Computed values

## TlY3O6 [R-3]
r2SCAN meta-GGA results
mean Bader charge (Tl): 1.57 e
mean Bader charge (Y): 2.23 e
mean Bader charge (O): -1.38 e